Task: estimate the DFT (r2SCAN) result for the neutral Y_Au defect in half-Heusler SnAuY in F4̄3m (24-atom cell).
Answer: avg. 1NN radial relaxation around the defect (+ outward, − inward) 0.115 angstrom and maximum change in position of a host atom 0.211 angstrom

Q: What does HSE06+D3(BJ) give for the (112̄0) face of Cd₂HgS₂Se in P3m1 (4.2 Å film)?
A: The electron affinity is 3.63 eV.

Q: What does r2SCAN+rVV10 give for CuAu3Ag2Sn2 in Pn-3m (remark: doubtful: it includes the strain energy of another functional's geometry)?
A: The formation energy referenced to the Fm3̄m phases of Cu₂AgSn and Au₂AgSn is 30.57 meV/atom.

Q: What does DFT (LDA) give for a thin film exposing the (010) face of TiSi (about 8 Å thick)?
A: The DOS near E_F (about ±0.2 eV) is 0.887 states/eV per atom.

Q: What does DFT (LDA) give for rock-salt TaC in Fm-3m?
A: The a is 4.410 angstrom, the theoretical density is 14.94 g cm⁻³, the average nearest-neighbor distance ⟨d_NN⟩ is 2.205 angstrom and the mean separation ⟨d⟩ between carbon and its 6 closest neighbors is 2.205 angstrom.
Experiment gives it a = 4.454 Å (NaCl type, powder, 300 K, X-ray diffraction) and a density of 14.65 g/cm³ (cubic, single crystal, 298 K).

Q: What does r2SCAN+D3(BJ)-ATM give for the neutral V_In defect in chalcopyrite InLiTe₂ (32-atom cell)?
A: The theoretical largest gap near E_F is 1.498 eV and the theoretical gap between the highest occupied and lowest unoccupied levels is 0.000 eV.
When undoped InLiTe2 (chalcopyrite, I-42d) is measured, the band gap is 1.46 eV.

Q: What does DFT (r2SCAN) give for the neutral Pb_Li defect (site 6 of 6) in Pb₂Li₆NaKO₈ in P1 (36-atom cell)?
A: The theoretical largest gap near E_F is 1.290 eV and the theoretical gap between the highest occupied and lowest unoccupied levels is 0.000 eV.

Task: estimate the MEAM (force field) result for the (111) face of L12 FePd₃ (11.0 Å film).
Answer: surface energy per unit area 1.78 J/m2